Computed values

With r2SCAN meta-GGA, we obtain for Ti3MoMn4 [P4/mmm] a mean atomic volume of 13 Å³/atom.

Calculations on CCd2F2N2 [No. 12] with r2SCAN meta-GGA yield a hole effective mass along b of 0.72 m0, a hole effective mass mh* at 5° from [100] of 1.8 m0 and a hole effective mass at 5° from the c* axis of 32 m0.

Calculations on FFeO [No. 14] with HSE06 hybrid DFT yield a calculated band-gap energy of 3.7 eV.

With r2SCAN meta-GGA, we obtain for BaAgF4 [I4/mcm] a zz component of the F electric-field-gradient tensor in its principal axis system of 10.2 ×10²¹ V/m² and an EFG asymmetry (F) of 0.11.

With r2SCAN+rVV10, we obtain for the strontium scandium arsenide SrScAs [No. 139] an unsigned quadrupole coupling constant (QCC) of Sc of 19.3 MHz, a Sc NQR frequency ν_NQR (highest line) of 3.85 MHz, a zz component of the As electric-field-gradient tensor in its principal axis system of -0.15 ×10²¹ V/m², an EFG asymmetry (As) of 0.00, an unsigned quadrupole coupling constant (QCC) of As of 1.10 MHz and an As NQR frequency ν_NQR (highest line) of 0.551 MHz.

Calculations on the aluminum titanium nitride AlTiN2 [No. 123] with r2SCAN meta-GGA yield an imaginary part of the interband dielectric function at 0.5 eV of 4.3, an imaginary part of the interband dielectric function at 0.75 eV of 2.5, an imaginary part of the interband dielectric function at 1 eV of 0.89, an imaginary part of the interband dielectric function at 1.25 eV of 0.52, an imaginary part of the interband dielectric function at 1.5 eV of 0.41 and an imaginary part of the interband dielectric function at 2 eV of 0.24.

Calculations on C2H16N2Na4O16P4Zn [No. 2] with r2SCAN+rVV10 yield an avg. Bader vol. (Na) of 8.6 Å3, an avg. Bader vol. (Zn) of 8.8 Å3, an avg. Bader vol. (C) of 10.1 Å3, an avg. Bader vol. (P) of 3.4 Å3, an avg. Bader vol. (O) of 16.9 Å3 and an avg. Bader vol. (N) of 11.9 Å3.

With r2SCAN shifted to the HSE06 gap, we obtain for the promethium neptunium oxide PmNpO4 [No. 127] (remark: 4f levels left out) an optical absorption edge at 1 μm⁻¹ (direct transitions only) of 3.14 eV, a calculated optical absorption onset relative to Eg of 0.32 eV, an optical absorption edge at 10 μm⁻¹ (direct transitions only) of 4.03 eV, an absorption coefficient at 589 nm from direct transitions of 0.00 per μm and a theoretical maximum power conversion efficiency of a 0.5 μm thick solar cell from direct absorption of 2.7 %.

Calculations on Ag2Au2Zn7 [Imm2] with r2SCAN meta-GGA yield a first-neighbor distance r(Au–Zn) of 2.56 Å, a shortest Zn–Zn bond length of 2.61 Å and a first-neighbor distance r(Ag–Zn) of 2.67 Å.

With r2SCAN+rVV10, we obtain for ordered CsI0.8Cl0.2 [No. 71] a zz component of the Cl electric-field-gradient tensor in its principal axis system of -0.92 ×10²¹ V/m², an EFG asymmetry (Cl) of 0.95, an unsigned quadrupole coupling constant (QCC) of Cl of 1.81 MHz and a Cl NQR frequency ν_NQR (highest line) of 1.03 MHz.

With r2SCAN meta-GGA, we obtain for YCo4Sn12 intermetallic [No. 204] a mean atomic volume of 23 Å³/atom.

Calculations on the cesium rubidium zirconium oxide CsRbZrO3 [No. 15] with r2SCAN meta-GGA yield an energy spacing of the two uppermost valence bands of 0.10 eV.

Calculations on Hf2Cu2Sn intermetallic [No. 65] with r2SCAN meta-GGA yield a ħω_p of 4.16 eV, an RMS Fermi velocity of 4.00 ×10⁵ m/s, a ρλ of 12.6 ×10⁻¹⁶ Ω m², a smallest intraband plasma frequency of 3.58 eV, a max. plasma freq. of 5.11 eV and an electrical resistivity times electron mean free path (ρ·λ) for transport along the best axis of 8.45 ×10⁻¹⁶ Ω m².

With r2SCAN+rVV10, we obtain for HITeTi [No. 160] a ΔHf of -0.7 eV per atom.

Calculations on the cesium lithium gallium sulfide Cs2Li3GaS4 [No. 72] with r2SCAN meta-GGA yield a VBM-referenced center of mass of the occupied S 3p partial DOS of -1.18 eV.

With r2SCAN shifted to the HSE06 gap, we obtain for the lithium thallium uranium sulfide Li2Tl2US4 [No. 12] a n∞ of 2.40, an optical dielectric constant of 5.78, a refractive index n (λ = 589 nm) of 2.56, a birefringence Δn at long wavelengths of 0.135, a birefringence (λ = 589 nm) of 0.219 and an optical absorption edge at 1 μm⁻¹ (direct transitions only) of 2.67 eV.

With r2SCAN meta-GGA, we obtain for the platinum tin antimonide Pt5SnSb [No. 123] a bulk elastic modulus of 195 GPa.

With r2SCAN meta-GGA, we obtain for Fe3GaC [R-3m] a product of resistivity and electron mean free path along the least favourable axis of 32.0 ×10⁻¹⁶ Ω m².

With r2SCAN meta-GGA, we obtain for the francium beryllium arsenide FrBe4As3 [No. 123] an ab-plane effective electron mass of 0.32 m0 and an electron effective mass along c of 0.53 m0.

With r2SCAN meta-GGA, we obtain for Sr2Ag2Sn intermetallic [No. 15] a mean Bader charge on strontium atoms of 1.34 e, a mean Bader charge on silver atoms of -0.78 e and a mean Bader charge on tin atoms of -1.12 e.

With r2SCAN+U, we obtain for Cs3Ba2PuO6 [C2/m] a magnetic moment per atom of 0.2 Bohr magnetons per atom.

Calculations on ScZr2Ti intermetallic [No. 59] with r2SCAN meta-GGA yield a calculated band-gap energy of 0.0 eV.

Calculations on Zr3Ta2Ge3 [P63/mcm] with r2SCAN meta-GGA yield an unsigned quadrupole coupling constant (QCC) of Ta of 1272 MHz, a Ta NQR frequency ν_NQR (highest line) of 273 MHz, a zz component of the Ge electric-field-gradient tensor in its principal axis system of 5.87 ×10²¹ V/m², an EFG asymmetry (Ge) of 0.13, an unsigned quadrupole coupling constant (QCC) of Ge of 27.8 MHz and a Ge NQR frequency ν_NQR (highest line) of 4.63 MHz.

Calculations on Rb2CaZnF6 [Fm-3m] with r2SCAN meta-GGA yield a mean atomic volume of 16 Å³/atom.

Calculations on the barium tungsten nitride BaWN3 [No. 5] with r2SCAN meta-GGA yield a mean Bader charge on barium atoms of 1.53 e, a mean Bader charge on tungsten atoms of 2.35 e and a mean Bader charge on nitrogen atoms of -1.29 e.

With r2SCAN meta-GGA, we obtain for FeCoPt2 intermetallic [No. 65] a μ_Fe of 3.35 μ_B, a μ_Co of 2.20 μ_B and a μ_Pt of 0.41 μ_B.

With HSE06 hybrid DFT, we obtain for SrMgTe2 [R-3m] a calculated band-gap energy of 2.5 eV.

Calculations on As2InSc6Se3 [No. 12] with r2SCAN meta-GGA yield a C_abs/V of a small sphere in water (400–700 nm) of 19 μm²/μm³ and a C_abs/V of a small sphere in water (700–1350 nm) of 9.2 μm²/μm³.

Calculations on the calcium platinum indium germanide Ca3PtIn3Ge2 [No. 189] with r2SCAN meta-GGA yield a bulk elastic modulus of 66 GPa.

With r2SCAN+rVV10, we obtain for C7H8O3 [No. 2] a mean Bader charge on carbon atoms of 0.37 e, a mean Bader charge on hydrogen atoms of 0.13 e and a mean Bader charge on oxygen atoms of -1.21 e.

With r2SCAN meta-GGA, we obtain for LaYAg2As4 [P4mm] a ħω_p of 4.96 eV, an RMS Fermi velocity of 10.4 ×10⁵ m/s, a ρλ of 23.2 ×10⁻¹⁶ Ω m², a smallest intraband plasma frequency of 0.84 eV, a max. plasma freq. of 6.05 eV and an electrical resistivity times electron mean free path (ρ·λ) for transport along the best axis of 15.7 ×10⁻¹⁶ Ω m².

With r2SCAN+rVV10, we obtain for CsTl3Br4 [Cmmm] a ΔE_hull of 49 meV/atom, a cohesive energy per atom of 2.90 eV per atom, a crystallographic density Dx of 5.74 g/cm^3 and a ΔEf with SOC of -1.116 eV per atom.